rev-vdW-DF2 gives the band of the N-H stretch of hydrogen-bonded NH bonded to two Si (the lower in wavenumber of 2 such; one mode per cell) at the reacting site after the step N-H* + SiH2I2 → N-SiH2I* + HI on β-Si$_{3}$N$_{4}$(0001) with 6.0 NH$_{2}$/nm² and 6.0 NH/nm² (1.5 nm² cell) (remark: the product may have lower forms) an average length of the stretching bonds of 1.040 Å.
r2SCAN with HSE06 band edges predicts that Si at the Hf position in monoclinic hafnium oxide [P2$_{1}$/c] (remark: the host's gap may be too narrow) has a (−/2−) charge transition level above the VBM of 4.93 eV and a (−/2−) charge transition level below the CBM of 0.75 eV.
r2SCAN on r2SCAN+rVV10 geometries gives reacted BCl3 (split into BCl2 (on O and Zn) and Cl (on Ga)) on clean surface of InGaZnO$_{4}$ in the amorphous phase (coverage 0.86 per nm²) (remark: one small patch, and a learned potential made the glass; other products may be lower) a ΔE$_{vac}$ relative to the adsorbate-free surface of 0.06 eV.
DFT (PBEsol) predicts that H substituting for O in a stack of orthorhombic Hf$_{0.5}$Zr$_{0.5}$O$_{2}$ sandwiched between TiN(111) electrodes (0.9 Å from the electrode's outer plane at interface 1, at a site bonded to 3 Ti + 1 Zr, 6.3×10¹³ per cm²) (remark: one site in one model; the oxide holds a little charge at the Fermi level; only its sign was checked against measurements) has a ΔΦ$_{e}$, positive for increasing effective work function of 0.02 eV.
hybrid DFT (HSE06) gives Mg and Mo co-doped wurtzite GaN (12.5% and 4.17% of cation sites, respectively) (stress-free, one quasi-random Ga40Mg6Mo2N48 cell) (remark: not checked against measurements) a longitudinal bulk acoustic wave velocity along the c axis, open circuit of 7.67 km s⁻¹.
CCSD(T)//PBE0-D3(BJ) predicts that the gas-phase reaction ReCp(CO)2(OH2) → ReCp(CO)2 + H2O (remark: not checked against measurements) has a reaction enthalpy for bond cleavage at 298 K of 97.6 kJ mol⁻¹.
r2SCAN on HSE06 geometries gives a C-site vacancy in 4H-silicon carbide (4H polytype, charge +1, spin 1/2, on the quasi-cubic site of C, about Cs symmetry, nucleus: Si with 3 C at 1.85 to 1.90 Å, with the most spin) (remark: the isotropic part lacks core polarization) a ²⁹Si isotropic hyperfine coupling constant of -177 MHz and an axial component b of the ²⁹Si hyperfine tensor (A∥ = a + 2b) of -21.6 MHz.
rev-vdW-DF2 gives the loss of one H atom from adsorbed CHCHCHCHCH to the Ni(111) surface, leaving CHCHCCHCH* and H* a d(C–H) at the transition state for the bond being cleaved of 1.65 Å, a modulus of the imaginary harmonic frequency of the transition structure on a rigid slab of 835 cm^-1, a net Bader charge of the adsorbate at the transition state of -0.98 e and a ΔZPE‡ (forward) of -0.14 eV.
transition-state theory on HSE06-D3(BJ)//r2SCAN+rVV10 predicts that the etch step (*O)2SiF2 + H2O(g) → (*O)SiF2(OH) + *OH (H2O breaking the Si-O back bond; once the site has reacted with 1 HF) on hydroxylated α-cristobalite SiO$_{2}$(101) with 4.9 single silanols per nm² (1.63 nm² cell) (remark: r2SCAN+rVV10 missed its lab check on barriers; a higher saddle may lie on the way) has a lg(r/s⁻¹) per free surface site at 25 °C, starting from the gas at a pressure of 1 Torr of -10.4, a lg(r/s⁻¹) per free surface site at 250 °C, starting from the gas at a pressure of 1 Torr of -5.3, a lg(r/s⁻¹) per free surface site at 600 °C, starting from the gas at a pressure of 1 Torr of -2.4, a log10 of the rate coefficient in s⁻¹ for crossing the activation barrier from the adsorbed state, 25 °C of -10.3, a log10 of the rate coefficient in s⁻¹ for crossing the activation barrier from the adsorbed state, 250 °C of -0.7 and a log10 of the rate coefficient in s⁻¹ for crossing the activation barrier from the adsorbed state, 600 °C of 4.4.
LAK on r2SCAN geometries predicts that a Zn atom (bonded to 4 O; 3.84 Å from the defect) at interstitial H (charge +1; as a hydroxyl; nearest metals Zn at 2.3 Å, In at 2.6 Å, In at 2.7 Å, In at 2.8 Å and In at 2.9 Å) in amorphous In-Ga-Zn-O (In:Ga:Zn = 5:1:3) (remark: such values missed their lab check; a learned potential made the glass; the sign means little, as η is near 1) has a ⁶⁷Zn quadrupolar coupling constant C_Q of 23.5 MHz.
DD-RSH-CAM gives Fe at the Ta position in anosovite-type tantalum(V) nitride (on the 4c site with 6 N neighbours at a mean 2.08 Å) (remark: less sure for a partly filled d or f shell; this method missed its lab check) a (3+/2−) charge transition level above the VBM of 1.16 eV and a (3+/2−) charge transition level below the CBM of 1.14 eV.
ωB97M-V without VV10//ωB97X-D3(BJ) predicts that gaseous Zr(NEt2)2 (name: bis(diethylamido)zirconium) (remark: not checked against measurements; a ground state's spin is unsure; spin-contaminated) has an isotropic static electronic polarizability of 30.0 Å^3.
rev-vdW-DF2 gives Ir(acac)3(ads) on Ir(111) at a precoverage of 5.0 O nm⁻² (1.61 nm² cell, acac: acetylacetonate) a q$_{ads}$ (Bader) of 0.15 e, a work function shift upon adsorption of -1.96 eV and a wavenumber of the stiffest harmonic adsorbate mode of 3110 cm^-1.
PBE0-D3(BJ)//ωB97X-D3(BJ) predicts that the gas-phase ion-pair formation e⁻ + SiCl3(OSiH3) → SiCl2(OSiH3)⁺ + Cl⁻ + e⁻ (remark: not checked against measurements) has a thermodynamic threshold (T = 0 K) of 8.55 eV.
r2SCAN+rVV10 gives ClF$_{3}$ adsorbate on the clean (110) face of rutile-structured TiO$_{2}$ (coverage 0.87 per nm², intact) (remark: at best metastable, as a reacted form is lower in r2SCAN+rVV10) an adsorbate net charge from Bader analysis of -0.08 e and a vacuum level shift upon adsorption of -0.17 eV.
ωB97M-V//ωB97X-D3(BJ) gives the gas-phase reaction Hf(CH3O)3Cp + SiH(OSiH3)3 → Hf(Si(OSiH3)3)(CH3O)2Cp + CH3OH (second reactant: a molecular model of a hydride; surface modeled: silica) (remark: not checked against measurements) a H(TS) − H(separated reactants) at 298 K on the singlet (S = 0) surface of 146.7 kJ mol⁻¹.
r2SCAN+rVV10 with HSE06 band edges gives As at the Se position in α-germanium selenide [Pnma] (in the growth that favours it most, with chemical potentials relative to the elements of -0.16 eV for As and -0.45 eV for Se) (remark: not checked against measurements) a defect formation energy ΔH$_{D}$,q (q = +1, E$_{F}$ = E$_{V}$) of 1.30 eV, a defect formation energy ΔH$_{D}$,q (q = 0, E$_{F}$ = E$_{V}$) of 1.27 eV, a defect formation energy ΔH$_{D}$,q (q = -1, E$_{F}$ = E$_{V}$) of 1.32 eV and a defect formation enthalpy with the Fermi energy at midgap of 0.64 eV.
r2SCAN molecular dynamics gives one impact of a neutral 5 eV Cl atom on clean Si(100) (p(2×2), buckled dimers) (incident along the normal, on a line that passes 1.79 Å from Si at the top and 0.84 Å from Si 1.4 Å below the top, slab at 0 K, depths below the host's highest atom, negative above it) (remark: one trajectory, not a mean) a substrate kinetic energy E$_{k}$ at 1.3 fs of 0.00 eV, a substrate kinetic energy E$_{k}$ at 12.4 fs of 0.01 eV, a substrate kinetic energy E$_{k}$ at 22.9 fs of 0.05 eV, a substrate kinetic energy E$_{k}$ at 32.8 fs of 0.13 eV, a substrate kinetic energy E$_{k}$ at 43.2 fs of 0.75 eV and a substrate kinetic energy E$_{k}$ at 45 fs of 1.25 eV.
DFT (r2SCAN) predicts that a self-supporting film (orientation (111), thickness 0.88 nm) of rhodium (Rh) [Fm$\bar{3}$m] (4 atomic layers, 300 K, current along [1-21]) (remark: not checked against measurements; its moments are unsure) has a conductance per unit width in the ballistic limit of 20.8 G₀/nm, a Sharvin conductance per unit cross section G$_{Sh}$/A of 1.83 ×10¹⁵ S/m², a per-area ballistic conductance ratio (G/A)/(G/A)_bulk of 0.794 and a conductivity ratio σ/σ$_{bulk}$ assuming equal, constant relaxation times of 0.704.
ωB97M-V/SMD//B3LYP-D4 with 12 explicit outer waters gives the aqueous equilibrium [Zn(H3SiO4)(H2O)5]⁺ ⇌ [Zn(H3SiO4)(OH)(H2O)4] + H⁺ (ligand, in any protonation state: silicate) (remark: this method missed its lab check; the method's mean absolute error on like measurements is 1.6 log units) an acid dissociation constant (pKa) at 25 °C of 8.4 and a standard-state reaction Gibbs free energy (25 °C) of 48.2 kJ mol⁻¹.
harmonic transition-state theory on RPBE//rev-vdW-DF2 predicts that the reaction MoCl4* + Si* → MoCl3* + SiCl* on Si-terminated hexagonal MoSi2(10-11) (remark: the surface itself rearranges) has a log10 of the forward rate constant in site⁻¹ s⁻¹ at 200 °C and unit coverages of 6.6, a log10 of the forward rate constant in site⁻¹ s⁻¹ at 300 °C and unit coverages of 7.7, a log10 of the forward rate constant in site⁻¹ s⁻¹ at 400 °C and unit coverages of 8.4 and a log10 k$_{b}$ (s⁻¹ per site, unit coverages) at 300 °C of 0.1.
B2GP-PLYP-D3(BJ)//ωB97X-D3(BJ) gives the gas-phase dissociative ionization e⁻ + Si(OMe)2(OEt) → Si(OMe)2 + OEt⁺ (rearranged) + 2 e⁻ (remark: not checked against measurements) a thermodynamic threshold (T = 0 K) of 9.12 eV.
DFT (r2SCAN) predicts that a self-supporting film (orientation (010), thickness 0.67 nm) of nickel monosilicide (NiSi) [Pnma] (4 atomic layers) (remark: this method missed its lab check on elements' work functions) has a WF of 4.83 eV.
r2SCAN+rVV10 with HSE06 band edges gives Sr on In's site in zinc-blende InP [F-43m] (with the pure elements as reservoirs) (remark: not checked against measurements) a defect formation enthalpy with the Fermi energy at midgap of 0.33 eV and a thermodynamically stable charge state at E$_{F}$ = E$_{VBM}$ + E$_{g}$/2 of -1 e.